First-principles data

clean AlN(10-10) surface, neutral Zn atom on Al's site, 1.23 nm² cell by r2SCAN+rVV10 (remark: a carrier lies partly on the slab's underside) -> mean Zn–host bond length ⟨d⟩ at a site in the outermost atomic layer 1.92 angstrom, average Zn–host bond length for Zn in the second atomic layer 1.98 angstrom, d_mean of the Zn–host bonds, Zn in the 3rd atomic layer 2.03 angstrom, mean length of the Zn atom's bonds to the host (in the fourth atomic layer) 2.02 Å, mean distance from zinc in the sixth atomic layer to its bonded host neighbours 2.00 angstrom
H-covered GaN(0001)-2×2 with N adatoms, neutral Zn atom on Ga's site, 1.05 nm² cell by r2SCAN+rVV10 (remark: the polar slab has an unscreened field) -> mean length of the Zn atom's bonds to the host (in the top atomic layer (a covered site)) 1.96 Å, d_mean of the Zn–host bonds, Zn in the 3rd atomic layer 2.11 angstrom, mean length of the Zn atom's bonds to the host (in the fifth atomic layer) 2.01 Å
H-capped InP(001)-2×2, neutral Zn atom on In's site, one H on each dimer, 1.39 nm² cell by r2SCAN+rVV10 (remark: a carrier lies partly on the slab's underside) -> average Zn–host bond length for Zn in the second atomic layer 2.44 angstrom, mean length of the Zn atom's bonds to the host (in the fourth atomic layer) 2.36 Å, mean distance from zinc in the sixth atomic layer to its bonded host neighbours 2.39 angstrom, mean length of the Zn atom's bonds to the host (in the eighth atomic layer) 2.38 Å, mean length of the Zn atom's bonds to the host (in the tenth atomic layer) 2.39 Å